Mg₄TeS₃ [Cm]
functional: HSE06
density: 2.658 g/cm³
mean distance to the nearest neighbour: 2.492 Å
lattice constant a: 15.16 Å
lattice constant b: 4.165 Å
lattice constant c: 7.183 Å
β of the conventional cell: 117.9 °

ZrNbFeCo3 [R3m]
functional: PBEsol
density: 9.005 g/cm³
mean distance to the nearest neighbour: 2.498 Å
lattice constant a: 4.806 Å
lattice constant c: 11.53 Å
mean distance from Co to its 6 nearest neighbours: 2.392 Å
mean distance from Fe to its 6 nearest neighbours: 2.370 Å

Fe₆Cr₂MoMn₃ [Immm]
functional: PBEsol
density: 8.649 g/cm³
mean distance to the nearest neighbour: 2.411 Å
lattice constant a: 3.980 Å
lattice constant b: 5.653 Å
lattice constant c: 11.94 Å
mean distance from Cr to its 8 nearest neighbours: 2.420 Å

Cu₁₂AlSn₃ [P6̄m2]
functional: r²SCAN
density: 8.756 g/cm³
mean distance to the nearest neighbour: 2.584 Å
lattice constant a: 5.413 Å
lattice constant c: 8.564 Å
mean distance from Sn to its 12 nearest neighbours: 2.711 Å
mean distance from Al to its 12 nearest neighbours: 2.667 Å

Rb₂Pt₄SeS₅ [Cm]
functional: HSE06
density: 6.571 g/cm³
mean distance to the nearest neighbour: 2.533 Å
lattice constant a: 12.43 Å
lattice constant b: 7.091 Å
lattice constant c: 8.105 Å
β of the conventional cell: 122.6 °

Zn₈S₆TeSe [Pm]
functional: PBEsol
density: 4.653 g/cm³
mean distance to the nearest neighbour: 2.339 Å
lattice constant a: 6.703 Å
lattice constant b: 3.876 Å
lattice constant c: 12.86 Å
β of the conventional cell: 100.1 °

AgPtAu₂Al₄ [P2₁]
functional: r²SCAN
density: 9.940 g/cm³
mean distance to the nearest neighbour: 2.544 Å
β of the conventional cell: 90.01 °
mean distance from Ag to its 11 nearest neighbours: 2.831 Å
mean distance from Pt to its 11 nearest neighbours: 2.820 Å

Sn3GeS6SeTe [Cm]
functional: PBEsol
density: 4.861 g/cm³
mean distance to the nearest neighbour: 2.534 Å
lattice constant a: 12.57 Å
lattice constant b: 7.616 Å
lattice constant c: 7.189 Å
β of the conventional cell: 124.8 °